Simulation summary

crystal, symmetry, functional, result, observed
MgIrO4, P2/c, DFT-r2SCAN, density 7.18 g/cm³; energy above competing phases 51 meV/atom; cohesive energy 4.82 eV/atom, -
CeRh2Si, Cmcm, DFT-r2SCAN, density 8.51 g/cm³; energy above competing phases -26 meV/atom; cohesive energy 5.94 eV/atom; states at Fermi level 0.99 per eV per atom, -
Er9Fe10Ge10, Immm, DFT-r2SCAN, density 9.09 g/cm³; energy above competing phases 47 meV/atom; states at Fermi level 0.49 per eV per atom, -
In2HfS3, P21/m, rev-vdW-DF2, density 5.69 g/cm³; energy above competing phases -7 meV/atom, -
HgBi2, P-3m1, DFT-PBEsol, density 11.11 g/cm³; energy above competing phases 45 meV/atom; states at Fermi level 0.38 per eV per atom, -
Sm2RhCu, P21/m, DFT-r2SCAN, density 8.71 g/cm³; energy above competing phases -15 meV/atom; states at Fermi level 0.68 per eV per atom, -
TeBrO3F5, P21/c, r2SCAN+rVV10, density 4.01 g/cm³; energy above competing phases 131 meV/atom; cohesive energy 2.95 eV/atom, -
La2ThS5, Pnma, DFT-r2SCAN, density 5.70 g/cm³; energy above competing phases -40 meV/atom; cohesive energy 6.05 eV/atom, -
Rh2UO6, P42/mnm, DFT-r2SCAN, density 8.43 g/cm³; energy above competing phases -43 meV/atom; cohesive energy 5.70 eV/atom, -
Ce5V2O12, C2/m, r2SCAN+U, density 6.30 g/cm³; energy above competing phases 15 meV/atom; states at Fermi level 0.99 per eV per atom, -
Ca3Ga2O6, R-3m, r2SCAN+rVV10, density 3.72 g/cm³; energy above competing phases 145 meV/atom; cohesive energy 5.36 eV/atom, -
SbSiTe3, R-3, DFT-r2SCAN, density 5.18 g/cm³; energy above competing phases -22 meV/atom; cohesive energy 2.95 eV/atom, -
NbO, Pm-3m, DFT-r2SCAN, density 7.23 g/cm³; energy above competing phases -51 meV/atom; cohesive energy 6.85 eV/atom; states at Fermi level 0.35 per eV per atom, "density 7.3 g/cm³ (X-ray), cohesive energy 7.3 eV per atom (heat of atomization of crystalline solid)"
Ca2Cu3, Cmce, DFT-r2SCAN, density 4.54 g/cm³; energy above competing phases 10 meV/atom; cohesive energy 3.27 eV/atom; states at Fermi level 0.479 per eV per atom, -
Mg2TaN2, P-3m1, r2SCAN+rVV10, density 6.90 g/cm³; energy above competing phases 181 meV/atom; cohesive energy 5.27 eV/atom; states at Fermi level 0.29 per eV per atom, -
TaBe3, R-3m, DFT-r2SCAN, density 8.32 g/cm³; energy above competing phases -47 meV/atom; cohesive energy 5.10 eV/atom; states at Fermi level 0.25 per eV per atom, density 8.345 g/cm³ (X-ray density)